Simulation summary

compound	symmetry	system	functional	total energy with respect to the P3m1 configuration with 20% unlike-atom pairs [meV atom⁻¹]
ordered Cd$_{0.25}$Mg$_{0.5}$Zn$_{0.25}$S	#156	ordered, space group P3m1, 40% unlike pairs	SevenNet-l3i5 (machine-learned potential)	2.858